Computed values

Within B3LYP-D4/C-PCM with 12 explicit outer waters, [Si(C2H4NO2)(OH)3] dissolved in water (trigonal bipyramidal, singlet, ligand bound by 1 amine N and 1 carboxyl O; ligand, in any protonation state: glycinate) is found to have a mean silicon–carboxyl oxygen bond length of 1.754 Å, a mean silicon–amine nitrogen bond length of 1.992 Å, a d_avg(Si–OH) of 1.675 Å, a number of H-bonds donated by the solute to the outer waters of 4 and a number of solute–outer water hydrogen bonds with the solute as acceptor of 5.